DFT results

Si(111), with one Cl on each top Si atom, one impact of a neutral 50 eV Ar atom, incident along the normal, aimed at a point 0.1 Å from the highest Si atom, on a line that passes 0.10 Å from Cl 2.1 Å above the top and 0.10 Å from Si at the top, slab at 0 K, depths below the host's highest atom, negative above it; r2SCAN molecular dynamics (remark: the slab is thin for this impact; one trajectory, not a mean); depth of the projectile at t = 0.8 fs: -5.73 Å; depth of the projectile at t = 5 fs: -5.08 Å; depth of the projectile at t = 9.2 fs: -4.43 Å; depth of the projectile at t = 13.5 fs: -3.79 Å; depth of the projectile at t = 18.8 fs: -3.17 Å; depth of the projectile at t = 20.1 fs: -3.09 Å